With HSE, we obtain for hexagonal Co<sub>7</sub>Mo (space group #187) a theoretical electronic band gap of 0.00 eV.
With HSE, we obtain for rhombohedral TlSiP (space group #160) a theoretical electronic band gap of 0.47 eV.
Calculations on trigonal Nb<sub>2</sub>C (space group #164) (+2% (11-20) biaxial strain) with vdW-DF2 yield a theoretical electronic band gap of 0.00 eV. When unstrained NbC0.5 (alloy, orthorhombic) is measured, the band gap is 0 eV (a metal, no gap).
Calculations on cubic Co<sub>8</sub>Mn<sub>4</sub>VTa<sub>3</sub> (space group #221) (+1.5% (111) biaxial strain) with AM05 yield a theoretical electronic band gap of 0.00 eV.
With r²SCAN, we obtain for CsCl-type CoSi (space group Pm-3m) (spins alternating (111) planes) a near-Fermi-level density of states (DOS, window half-width ≈ 0.4 eV) of 0.877 states/eV per atom and a maximum atom-resolved spin moment of 0.001 μ_B.
With HSEsol, we obtain for tetragonal Na<sub>2</sub>K<sub>3</sub>Br<sub>5</sub> (space group #139) a theoretical electronic band gap of 5.15 eV.
With LAK, we obtain for tetragonal PbSiP<sub>2</sub> (space group #122) an atomic volume of 23.9 Å^3/atom.
Calculations on tetragonal InFe<sub>2</sub>Hf (space group #123) with GGA-PBEsol yield a ΔH<sub>f</sub> of -0.09 eV per atom.
With DFT-LDA, we obtain for tetragonal Al<sub>3</sub>Co<sub>4</sub>V (space group #123) (remark: doubtful) an atomic volume of 10.9 Å^3/atom.
Calculations on orthorhombic Bi<sub>2</sub>S<sub>2</sub>Se (space group #71) with GGA-PBEsol yield a compression modulus of 40 GPa.
With MACE-MPA-0 (machine-learned potential), we obtain for hexagonal BiIn (space group #187) a ΔH<sub>f</sub> of 0.05 eV per atom.
With SevenNet-0+D3(BJ) (machine-learned potential), we obtain for tetragonal Bi<sub>2</sub>Ba<sub>5</sub>OTe (space group #123) an elastic tensor component C<sub>44</sub> of 15.19 GPa, a Hill-averaged Poisson ratio of 0.293, a polycrystalline longitudinal sound velocity of 3.037 km s⁻¹, a shear sound speed (polycrystalline) of 1.643 km s⁻¹ and a Debye temperature from elastic wave velocities of 161.3 K.